DFT results

Compound  Functional  Energy change on reaction with one CF radical [eV]
(H3C)3Si-OCH3 (g)  ωB97M-V (Psi4, def2-TZVPD)  -3.295